Formula & Space group & System & Method & N-P bond distance at the defect site [Å] \\
\hline
wurtzite GaN & P63mc & P on N's site next to interstitial N, charge 0, Cs symmetry & RPBE at r²SCAN's lattice & 1.633 \\